r²SCAN predicts that the (100) surface of LaIr2Ga2 (P4/nmm) (4.3 Å film) has an average distance from each atom to its closest neighbor of 2.536 Å, a slab thickness between the outermost nuclei of 2.730 Å and a minimum nearest-neighbour distance of 2.457 Å.
r²SCAN gives the (101) surface plane of Sc<sub>3</sub>Co<sub>2</sub>Zn (#123) (thickness t = 8.9 Å) an average distance from each atom to its closest neighbor of 2.613 Å, a slab thickness between the outermost nuclei of 7.596 Å and a minimum nearest-neighbour distance of 2.438 Å.
r²SCAN gives the (010) surface plane of MnP-type NiGe (thickness t = 5.1 Å) an average distance from each atom to its closest neighbor of 2.299 Å, a slab thickness between the outermost nuclei of 3.286 Å and a minimum nearest-neighbour distance of 2.293 Å.
HSE06 predicts that the (10-10) surface plane of Ca<sub>2</sub>CdO<sub>3</sub> (#164) (thickness t = 5.9 Å) has an average distance from each atom to its closest neighbor of 2.172 Å, a slab thickness between the outermost nuclei of 5.424 Å and a minimum nearest-neighbour distance of 2.119 Å.
r²SCAN predicts that the (110) surface plane of MgNbZn<sub>2</sub> (#123) (thickness t = 4.1 Å) has an average distance from each atom to its closest neighbor of 2.697 Å, a slab thickness between the outermost nuclei of 2.815 Å and a minimum nearest-neighbour distance of 2.680 Å.
r²SCAN predicts that the (11-20) surface plane of BaIr (#194) (thickness t = 7.9 Å) has an average distance from each atom to its closest neighbor of 2.777 Å, a slab thickness between the outermost nuclei of 5.410 Å and a minimum nearest-neighbour distance of 2.422 Å.
r²SCAN predicts that the (010) surface plane of AgCu<sub>5</sub> (#65) (thickness t = 21.9 Å) has an average distance from each atom to its closest neighbor of 2.550 Å, a slab thickness between the outermost nuclei of 20.09 Å and a minimum nearest-neighbour distance of 2.503 Å.
r²SCAN predicts that the (110) surface plane of Rh<sub>7</sub>Al<sub>3</sub> (#12) (thickness t = 7.8 Å) has an average distance from each atom to its closest neighbor of 2.486 Å, a slab thickness between the outermost nuclei of 6.591 Å and a minimum nearest-neighbour distance of 2.434 Å.
HSE06 predicts that the (100) surface plane of Mg<sub>2</sub>Zn<sub>3</sub>S<sub>5</sub> (#119) (thickness t = 5.8 Å) has an average distance from each atom to its closest neighbor of 2.325 Å, a slab thickness between the outermost nuclei of 4.109 Å and a minimum nearest-neighbour distance of 2.275 Å.
r²SCAN gives the (11-20) surface plane of 211 MAX phase Hf<sub>2</sub>AlC (thickness t = 4.9 Å) an average distance from each atom to its closest neighbor of 2.313 Å, a slab thickness between the outermost nuclei of 3.093 Å and a minimum nearest-neighbour distance of 2.139 Å.
PBEsol predicts that the (101) surface plane of YAuBi<sub>2</sub> (#129) (thickness t = 8.3 Å) has an average distance from each atom to its closest neighbor of 2.977 Å, a slab thickness between the outermost nuclei of 7.541 Å and a minimum nearest-neighbour distance of 2.827 Å.
HSE06 predicts that the (010) surface plane of ScIn<sub>3</sub>S<sub>6</sub> (#11) (thickness t = 3.8 Å) has an average distance from each atom to its closest neighbor of 2.445 Å, a slab thickness between the outermost nuclei of 3.037 Å and a minimum nearest-neighbour distance of 2.397 Å.
HSE06 gives the (100) surface of YInO3 (Pnma) (8.7 Å film) an average distance from each atom to its closest neighbor of 2.115 Å, a slab thickness between the outermost nuclei of 7.400 Å and a minimum nearest-neighbour distance of 2.068 Å.
r²SCAN predicts that the (100) surface plane of TiPtPdAu (#119) (thickness t = 7.9 Å) has an average distance from each atom to its closest neighbor of 2.671 Å, a slab thickness between the outermost nuclei of 6.241 Å and a minimum nearest-neighbour distance of 2.570 Å.
r²SCAN predicts that the (110) surface plane of MoRh<sub>3</sub>Al<sub>2</sub> (#123) (thickness t = 4.0 Å) has an average distance from each atom to its closest neighbor of 2.520 Å, a slab thickness between the outermost nuclei of 2.117 Å and a minimum nearest-neighbour distance of 2.514 Å.
r²SCAN predicts that the (100) surface of In4GaAs2Sb3 (Imm2) (8.9 Å film) has an average distance from each atom to its closest neighbor of 2.662 Å, a slab thickness between the outermost nuclei of 8.181 Å and a minimum nearest-neighbour distance of 2.438 Å.
r²SCAN predicts that the (010) surface plane of YNb<sub>2</sub>O<sub>6</sub> (#12) (thickness t = 5.7 Å) has an average distance from each atom to its closest neighbor of 1.942 Å, a slab thickness between the outermost nuclei of 4.673 Å and a minimum nearest-neighbour distance of 1.800 Å.
PBEsol predicts that a (10-10) film of LaRhGa (about 12 Å thick (on the ordered crystal's own axes), with Y for the outermost La) has an average distance from each atom to its closest neighbor of 2.686 Å, a thickness d from the bottommost to the topmost atom of 10.62 Å and a distance from a substituent to the closest unsubstituted atom of the slab of 2.709 Å.
r²SCAN gives the (100) surface plane of MoRu<sub>4</sub>Al<sub>3</sub> (#139) (thickness t = 6.4 Å) an average distance from each atom to its closest neighbor of 2.561 Å, a slab thickness between the outermost nuclei of 4.393 Å and a minimum nearest-neighbour distance of 2.536 Å.
r²SCAN gives the (10-10) surface plane of Zr<sub>4</sub>CN<sub>3</sub> (#164) (thickness t = 13.8 Å) an average distance from each atom to its closest neighbor of 2.259 Å, a slab thickness between the outermost nuclei of 12.64 Å and a minimum nearest-neighbour distance of 2.188 Å.
r²SCAN gives the (101) surface plane of La<sub>2</sub>Ni<sub>2</sub>Ag (#127) (thickness t = 6.8 Å) an average distance from each atom to its closest neighbor of 2.548 Å, a slab thickness between the outermost nuclei of 6.040 Å and a minimum nearest-neighbour distance of 2.353 Å.
r²SCAN predicts that the (110) surface plane of V<sub>5</sub>Mo<sub>4</sub> (#139) (thickness t = 12.9 Å) has an average distance from each atom to its closest neighbor of 2.591 Å, a slab thickness between the outermost nuclei of 10.83 Å and a minimum nearest-neighbour distance of 2.562 Å.
PBEsol gives a (112̄0) slab of KLi₂AsBr₆ (R3̄) (13.4 Å film) an average distance from each atom to its closest neighbor of 2.627 Å, a slab thickness between the outermost nuclei of 12.39 Å and a minimum nearest-neighbour distance of 2.439 Å.
r²SCAN gives the (101) surface of CrNi4 (I4/m) (8.7 Å film) an average distance from each atom to its closest neighbor of 2.374 Å, a slab thickness between the outermost nuclei of 7.986 Å and a minimum nearest-neighbour distance of 2.354 Å.